Computed values

PBE gives PbAl2TiO6 [P4/mmm] (at 2.5 GPa) an a-axis length of 3.693 Å, a lattice parameter c of 7.430 Å, a ρ of 6.636 g cm⁻³, an avg. NN distance rNN of 1.979 Å, a shortest Pb nearest-neighbour distance of 2.612 Å and a maximum distance from Pb to its first-shell neighbors of 2.826 Å.
PBEsol gives Ti2VCu3 [P3m1] (at 15 GPa) an a-axis length of 2.539 Å, a lattice parameter c of 13.10 Å, a ρ of 7.658 g cm⁻³, an avg. NN distance rNN of 2.522 Å and a ⟨d⟩ from the V site to its 12 NNs of 2.602 Å.
PBEsol predicts that ordered W0.6Mo0.4N [Amm2] (+0.8% isotropic strain within the (100) plane) has an a-axis length of 2.841 Å, a unit-cell edge length b of 2.865 Å, a lattice parameter c of 24.85 Å, a ρ of 13.36 g cm⁻³, an avg. NN distance rNN of 2.169 Å and a shortest N nearest-neighbour distance of 2.154 Å.
PBE predicts that Ag3 Cu9 Sn4 [Pm] (+1.5% uniaxial strain parallel to [001]) has an a-axis length of 5.746 Å, a unit-cell edge length b of 4.425 Å, a lattice parameter c of 10.05 Å, a ρ of 8.906 g cm⁻³, an avg. NN distance rNN of 2.685 Å and a shortest Sn nearest-neighbour distance of 2.701 Å.
PBEsol gives Si [Pm-3m] (-2% isotropic strain within the (111) plane) an a-axis length of 2.517 Å, a ρ of 2.933 g cm⁻³, an avg. NN distance rNN of 2.517 Å, a shortest Si nearest-neighbour distance of 2.517 Å, a maximum distance from Si to its first-shell neighbors of 2.517 Å and a strain along the (111) plane normal of 4.068 %. When unstrained Si (diamond, Fd-3m) is measured, the density is 2.329 g/cm³ (300 K).
PBE gives Bi1 Li2 S4 Sb1 [Pmma] (P = 1.5 GPa) an a-axis length of 5.540 Å, a unit-cell edge length b of 5.344 Å, a lattice parameter c of 11.11 Å, a ρ of 4.775 g cm⁻³, an avg. NN distance rNN of 2.672 Å and a shortest Bi nearest-neighbour distance of 2.672 Å.
PBEsol predicts that Eu2CdZn [P4/mmm] has an a-axis length of 3.710 Å, a lattice parameter c of 7.560 Å, a ρ of 7.689 g cm⁻³, an avg. NN distance rNN of 3.201 Å, a shortest Cd nearest-neighbour distance of 3.301 Å and a maximum distance from Cd to its first-shell neighbors of 3.780 Å.
PBE predicts that 4H-SiC (+2.4% isotropic strain within the (0001) plane) has an a-axis length of 3.167 Å, a lattice parameter c of 10.08 Å, a ρ of 3.041 g cm⁻³, an avg. NN distance rNN of 1.905 Å, a shortest C nearest-neighbour distance of 1.902 Å and a maximum distance from C to its first-shell neighbors of 1.931 Å. Experiment gives unstrained SiC (4H, P63mc) a = 3.08 Å (may contain about 1 at% Al, X-ray diffraction) and a density of 3.2 g/cm³.